When K9Hg5TlTe5 (P1) is calculated with r2SCAN+rVV10, the mass density is 5.24 g/cm3, the E_hull (compound itself excluded from the hull) is 35 meV atom⁻¹ and the cohesive energy is 2.16 eV atom⁻¹.